Calculated properties

Within r2SCAN, tetragonal Pt$_{3}$NiLa$_{2}$Si$_{4}$ in P$\bar{4}$m2 is found to have a superconducting temperature at other mu star (0.10) of 6.7 K and a superconducting temperature at other mu star (0.16) of 4.2 K.
Holes in AgCuZnSnTe4 in I-4 was studied in HSE06 with spin–orbit coupling, where its Seebeck coefficient at 600 K (doping 1e+18 per cm³) equals -18 μV/K, its Seebeck coefficient at 600 K (doping 1e+19 per cm³) equals 285 μV/K, its Seebeck coefficient at 600 K (doping 1e+20 per cm³) equals 153 μV/K and its Seebeck coefficient at 600 K (doping 1e+21 per cm³) equals 56 μV/K.
Within r2SCAN+rVV10 and HSE06, monoclinic BaN in C2/m is found to have a static dielectric constant of 22.5.
Within r2SCAN, orthorhombic TaDy$_{3}$O$_{7}$ in C222$_{1}$ is found to have an electronic permittivity of 4.23, an ionic permittivity of 17.7, a refractive index of 2.06, a birefringence of 0.044, a reflectance below the gap of 0.119 and an electronic polarisability of 18.0 Å³ per formula unit.